HSE06 ΔSCF on r2SCAN+rVV10 geometries predicts that a surface Zn atom (bonded to 3 O, and to Cl of the adsorbate; 1.5 Å below the adsorbate-free surface's top heavy atom; one of 2 alike) beside reacted SiMe3Cl (split into C3H9Si (on O) and Cl (on Zn)) on clean surface of InGaZnO4 in the amorphous phase (adsorbate coverage of 0.86 per nm²) (remark: its lab check passed, but had no case like this; one small patch, and a learned potential made the glass; other products may be lower) has a Zn 2p3/2 core-level shift with respect to the substrate line of 0.30 eV.
HSE06 ΔSCF on r2SCAN+rVV10 geometries predicts that a surface Zn atom (bonded to 3 O, and to Cl of the adsorbate; 1.3 Å below the adsorbate-free surface's top heavy atom) beside reacted SiCl4 (split into Cl3Si (on O) and Cl (on Zn)) on hydroxylated wz-ZnO(0001) (5.6 μ-OH nm⁻²) (adsorbate coverage of 0.92 per nm²) (remark: its lab check passed, but had no case like this; the slab has an unscreened polarization field; the slab's own field lowers the top's lines by roughly 0.2 eV against the substrate's; other products may be lower) has a Zn 2p3/2 core-level shift with respect to the substrate line of 0.08 eV.